Simulation summary

Within HSE06-D3(BJ)//r2SCAN+rVV10, the ligand transfer F* + AlCl(CH3)2 → Cl* + AlF(CH3)2, which hands Cl to a top Zn atom (originally bonded to 4 F and 1 O) on fluorinated wurtzite ZnO(10-10), with 11.9 F per nm² (1.34 nm² cell) (remark: r2SCAN+rVV10 missed its lab check on barriers; a higher saddle may lie on the way; a lower path may exist; the surface is metastable, as it has a lower form) is found to have a reaction barrier with respect to the adsorbed reactant of 0.33 eV, an ETS relative to the separated reactants of -1.62 eV, a reverse activation energy from the adsorbed products of 0.87 eV and an overall barrier including desorption (largest rise from any state to a later one) of 1.65 eV. Within r²SCAN, Ni substituting for Al at the Σ3 (112)[1-10] symmetric tilt grain boundary in CsCl-type NiAl (most stable site, one antisite atom per 0.80 nm²) is found to have a nearest-neighbor Ni-Al distance from the antisite atom of 2.37 angstrom, a minimum Ni-Ni interatomic distance measured from the antisite atom of 2.47 angstrom, a Bader charge of the Ni antisite of -0.54 e and a V_Voronoi of the Ni antisite atom of 11.9 Å³. Within optB88-vdW//rev-vdW-DF2, the reaction C2H5* → CH3CH* + H* on Si-terminated tetragonal WSi2(112) (remark: the same calculation in rev-vdW-DF2 missed its lab check; the barrier may be too low, as DFT didn't follow the whole path) is found to have an energy barrier for the surface reaction from the adsorbed initial state of 1.61 eV. Interstitial H paired with Cu substituting for Al in aluminum (Al) (Fm-3m) (108-site supercell, 3.27 Å apart, sharing 2 host neighbours, H beside 4 Al) was studied in r²SCAN, where its change in relaxation volume upon pair formation equals 0.0 Å³, its maximum host-atom displacement equals 0.13 angstrom, its QTAIM atomic charge q(Cu) equals -0.84 e, its d_min(Cu-Al) equals 2.75 angstrom, its off-center displacement of Cu equals 0.03 angstrom and its QTAIM atomic charge q(H) equals -1.17 e. Within PBEsol + harmonic transition-state theory on rescaled r2SCAN geometries and vibrations, F migration by the interstitial mechanism in IrAl (Pm-3m) (under 1 bar of F2, as if the solution stayed dilute and no compound formed) (remark: not checked against measurements; the real crystal is probably full of vacancies, unlike this ideal one) is found to have a base-10 logarithm of the permeability in atoms per meter per second at 100 °C of -13.7, a base-10 logarithm of the permeability in atoms per meter per second at 400 °C of 0.5 and a base-10 logarithm of the permeability in atoms per meter per second at 800 °C of 7.2. Within HSE06, the platinum interstitial in beta-silicon nitride (charge +1, spin 1/2, about Ci symmetry, nucleus: Si with 4 N at 1.73 to 1.78 Å, 3.45 Å from the atom with the most spin, mean of 4 alike) is found to have an atomic spin population (Voronoi partitioning) of 0.003 electrons and a d-projected spin magnetization within the atom's PAW sphere of 0.001 electrons. Ru on Ga's site in zinc-blende GaP (F-43m) (net spin 0 μB at charge +1 and 1 μB at charge 0) was studied in HSE06 + one-dimensional multiphonon theory (remark: other routes probably dominate; such values missed their lab check badly, and real capture can be far faster), where its direct nonradiative multiphonon hole capture cross section at T = 300 K, initial charge state 0 equals 5.8e-21 cm², its direct nonradiative multiphonon hole capture cross section at T = 150 K, initial charge state 0 equals 9.3e-23 cm², its direct nonradiative multiphonon hole capture cross section at T = 450 K, initial charge state 0 equals 1.2e-19 cm², its direct multiphonon rate coefficient for hole capture at T = 300 K into the defect with initial charge q = 0 equals 8.3e-14 cm³/s and its apparent activation energy Eσ for hole capture at charge 0, from the cross-section near 300 K equals 0.19 eV. Within r2SCAN on r2SCAN+rVV10 geometries, a surface Si atom (bonded to 4 O, and to O of the adsorbate; 1.5 Å below the adsorbate-free surface's top heavy atom) beside intact adsorbed Hf(OMe)4 on OH-terminated amorphous SiO2 (4.1 OH nm⁻²) (coverage 0.69 per nm²) (remark: one small patch, and a learned potential made the glass; the surface is metastable, as it has a lower form) is found to have a Si Bader charge (ground state) of 3.23 e and a Bader charge on core-ionised Si, counting the hole's positive charge of 3.40 e. Within r2SCAN on HSE06 geometries, the aluminum-hydrogen pair (Al_{Hf}–H_{i}) in m-hafnium oxide (charge -1, spin 1/2, about C1 symmetry) (remark: this charge is never the stable one) is found to have a net spin magnetization summed over all Al sites of 0.00 electrons, a net spin magnetization summed over all H sites of 0.01 electrons, a net spin magnetization summed over all Hf sites of 0.64 electrons and a net spin magnetization summed over all O sites of 0.35 electrons. the gas-phase dissociative ionization e⁻ + CNMe → NMe⁺ (rearranged) + C + 2 e⁻ (parent molecule: methyl isocyanide) was studied in ωB97M-V//ωB97X-D3(BJ), where its thermodynamic threshold (T = 0 K) equals 16.36 eV. Within HSE06 on r2SCAN geometries, an O atom (bonded to 3 In and 1 Zn at 2.12 to 2.23 Å) in amorphous In-Ga-Zn oxide (In:Ga:Zn = 5:1:3) (defect-free, quenched sample 2) (remark: such values missed their lab check; a learned potential made the glass) is found to have a ¹⁷O quadrupolar coupling constant C_Q of 3.06 MHz. Within r2SCAN+rVV10, an Al atom (in AlCl2; bonded to 2 Cl, and to 3 O of the surface) of the adsorbed product of the step O-H* + AlCl3 → O-AlCl2* + HCl on hydroxylated α-Al2O3(0001) surface with 15.3 bridging OH groups per nm² (coverage 0.73 per nm²) (remark: the product may have lower forms) is found to have a smallest bonded Al–Cl distance of 2.27 angstrom, a longest Al–Cl bond length of 2.29 angstrom, a distance from Al to the nearest surface O atom of 1.73 angstrom, a distance from Al to the farthest surface O atom bonded to it of 1.97 angstrom and a height above the topmost non-hydrogen atom of the adsorbate-free surface of 1.0 angstrom.